Calculated properties

amorphous In-Zn oxide (In:Zn = 1:3), O atom (bonded to 4 Zn; 3.84 Å from the defect) at interstitial H (charge +1; as a hydroxyl; nearest metals Zn at 2.3 Å, In at 2.7 Å, Zn at 2.7 Å, Zn at 2.8 Å and In at 2.8 Å) by LAK on r2SCAN geometries (remark: such values missed their lab check; a learned potential made the glass) → quadrupole coupling C_Q of ¹⁷O 2.13 MHz
adsorbate-free Co(0001), C atom (in CH3Al; bonded to 3 H and Al) of reacted AlMe2Cl (split into CH3Al (on Co), CH3 (on Co) and Cl (on Co)), adsorbed at an areal density of 1.19/nm² by r2SCAN ΔSCF on r2SCAN+rVV10 geometries (remark: not checked against measurements; other products may be lower) → initial-state part of the C 1s shift (relative to C bonded to 3 H and Al in gaseous AlMe2Cl, after adding the adsorbate-free surface's work function) 0.76 eV
isolated neutral C–Zn atom pair, sign convention: + for a positive Zn end, state: lowest found by scalar-relativistic r2SCAN → dipole moment (0.9 Å apart) 0.91 D, dipole moment (1 Å apart) 0.14 D, dipole moment (1.1 Å apart) 0.79 D, dipole moment (1.2 Å apart) 1.34 D, dipole moment (1.3 Å apart) 1.76 D, dipole moment (1.4 Å apart) 2.00 D
gaseous SnBrI, name: bromoiodotin by ωB97X-D3(BJ) → Hirshfeld charge on the Sn atom 0.39 e, Hirshfeld charge on the Br atom -0.22 e, Hirshfeld charge on the I atom -0.17 e
H at the Σ5 (210)[001] symmetric tilt grain boundary in fcc Cu, interstitial, 7.0 solute atoms per nm² by LAK + Landauer transport (remark: the same calculation in r2SCAN missed its lab check on pure metals' clean boundaries) → specific resistance added to the clean boundary's 0.163 fΩ m², specific resistance 0.309 fΩ m², mean electron reflection probability 26.3 %, Landauer conductance per area 0.8504 ×10¹⁵ S/m²
adsorbate-free Pt(111), C atom (in CO; bonded to O, and to 3 Pt of the surface) of the adsorbed product of the step Mo(CO)6 → Mo(CO)5* + CO*, adsorbed at an areal density of 0.94/nm² by r2SCAN ΔSCF on r2SCAN+rVV10 geometries (remark: its lab check passed, but had no case like this; the program warned about the relaxation's electronic state; the product may have lower forms) → core-level C 1s binding energy (from the Fermi level, calibrated to one measured line) 285.72 eV
N on O's site in amorphous In-Ga oxide (In:Ga = 1:1), at an O site originally bonded to Ga at 1.90 Å, Ga at 1.92 Å, In at 2.24 Å by HISS (remark: a learned potential made the glass; not checked against measurements, and a related check on crystals missed; one site in one model; may include the glass's own relaxation; includes a lasting rearrangement of the glass) → transition level below conduction band (+1/-1) 1.00 eV, transition level above valence band (+1/-1) 2.61 eV
(0001)-oriented α-quartz SiO₂ with 2 Cl in place of each of 2.8 O atoms per nm² of its originally bare, siloxane-bridged surface, 1.44 nm² surface cell by r2SCAN+rVV10 (remark: a rebuilt layer, which a real surface needn't reach; from a provisional projection) → mean ICOHP of the intact back bonds to O before the modification (lifted surface Si bonded to 2 Cl of the added atoms) -9.05 eV, mean ICOHP of the intact back bonds to O after the modification (lifted surface Si bonded to 2 Cl of the added atoms) -8.56 eV
Si(001)-(2×1):H surface, band of the Ge-H stretch of GeH bonded to B, Ge and two Si (one mode per cell) at the reacting site after the step BH3(g) + H* → BH2* + H2(g) (at a surface Ge atom next to Ge), cell area 2.4 nm² by r2SCAN+rVV10 (remark: the product may have lower forms) → harmonic wavenumber 2019 cm-1, anharmonic wavenumber (Morse estimate) 1938 cm-1, harmonic wavenumber with D in place of H 1437 cm-1
MgO in Fm-3m, recoiling Mg atom, bonded to 6 O, 184-atom cell at 0 K, kicked along [-0.1 0.11 -1], 8° from pointing at a bonded neighbour, on a line that passes 0.3 Å from the O atom 2.1 Å ahead, one trajectory after a recoil of 97.2 eV by r2SCAN molecular dynamics → potential energy over the perfect crystal's (at 384.77 fs) 30.47 eV
bare W(110), reaction HfCl4 → HfCl3* + Cl* at a full inhibitor layer of tris(dimethylamino)(methyl)silane (bound by SiMe(NMe2)3 → SiC5H15N2* + C2H6N*; 1.3 per nm²), less one molecule per cell,, 1.48 nm² cell, gas at 10 Pa by transition-state theory on r2SCAN+rVV10 (remark: not checked against measurements; the product can fall back, so it assumes a further step that takes 1 s; with estimated vibrations) → log10 of the net rate per site in s⁻¹, ignoring competing reactions (150 °C) -3.2, log10 of the net rate per site in s⁻¹, ignoring competing reactions (250 °C) -2.5, log10 of the net rate per site in s⁻¹, ignoring competing reactions (350 °C) -2.0
gas-phase dissociation RuEt → Ru + C2H5 by CCSD(T)//ωB97X-D3(BJ) (remark: not checked against measurements; a species has a lower, rearranged form; an atom's spin-orbit lowering may be too small) → bond dissociation energy at 0 K 2.11 eV